Simulation summary

m-HfO2(010) with TiN(001) top and bottom electrodes, interstitial F (2.0 Å into the monoclinic HfO2(010) from the electrode's outer plane; nearest its centre are F at 0.0 Å, Hf at 2.1 Å and Ti at 2.2 Å) in a stack
functional: PBEsol on r²SCAN geometries
remark: atoms' shifts narrowly missed their lab check; one small model of the interface; the stack has a lower, rebuilt form; includes a wider rearrangement of the stack; atoms move off their sites
initial-state Ti 2p binding-energy shift caused by the defect (one atom 3.3 Å from the defect's centre): 0.05 eV
initial-state O 1s binding-energy shift caused by the defect (one atom 3.4 Å from the defect's centre): 0.11 eV
initial-state O 1s binding-energy shift caused by the defect (one atom 3.6 Å from the defect's centre): 0.71 eV
initial-state Ti 2p binding-energy shift caused by the defect (one atom 3.6 Å from the defect's centre): -0.03 eV